{"formula": "As3La4N", "sg": "Pm-3m", "xc": "MACE-MPA-0 (machine-learned potential)", "compression modulus [GPa]": 68}
{"formula": "F6LuRb3", "sg": "C2/m", "xc": "PET-MAD-S 1.6 (machine-learned potential)", "compression modulus [GPa]": 34}